DFT (r2SCAN) run on Ca3ZnGe5O14 (P321) finished: volume = 12.3 Å³ per atom